Simulation summary

Within DFT-r2SCAN, B diffusion along the Σ3(111)[1-10] symmetric tilt GB in bcc Mo (remark: this method missed its lab check) is found to have an energy of the substitutional B above the most stable state of B there of 0.71 eV and an energy of the interstitial B above the most stable state of B there of 0.00 eV.